clean TiN(100) versus NH2/NH-terminated amorphous Si3N4 (4.3 and 4.3 nm⁻², respectively), initial uptake of bis(ethylcyclopentadienyl)ruthenium after the inhibitor trimethoxy(propyl)silane (100 Pa; a full layer wherever it stays), partial pressure of the precursor: 10 Pa
functional: transition-state theory on optB88-vdW//r2SCAN+rVV10 (no better than guessing on published processes)
remark: r2SCAN+rVV10 missed its lab check on sticking probabilities; first steps on ideal surfaces, not a film's selectivity; one patch of a glass that a learned potential made; the limits are for a further step that takes 1 s or no time; the slab has a lower form; this approach missed its lab check on selectivity
log₁₀ of uptake rate on TiN(100) over Si3N4 (lower limit, 250 °C): 11.6
log₁₀ of uptake rate on TiN(100) over Si3N4 (lower limit, 350 °C): 9.8
upper bound of the log10 uptake-rate ratio of TiN(100) to Si3N4 at 250 °C: 13.9
upper bound of the log10 uptake-rate ratio of TiN(100) to Si3N4 at 350 °C: 11.8